In2TeSe4 in I4/m, at 300 K; r²SCAN+rVV10; percentage ratio of third-order to harmonic forces under classical thermal sampling 18; percent of heat-carrying phonon scattering due to four-phonon processes 11; percentage of κ_lat carried by phonon coherences 2
CdCs₂O₇P₂ in #62; r2SCAN; optical dielectric constant 2.48; ionic dielectric constant 4.00; optical refractive index 1.57; birefringence magnitude 0.024; electronic zero-frequency reflectivity R(0) 0.050; electronic contribution to the polarizability 17.9 Å³ per formula unit
α-Bi2O3 in P21/c, at 300 K; r2SCAN; median free path ℓ of the phonons that carry heat 15 nm; median group velocity of heat-carrying phonons 1.6 km s⁻¹; median heat-carrier lifetime 9.4 ps
calcium dicarbide in #71; r2SCAN; effective LO phonon energy ħω_LO 51 meV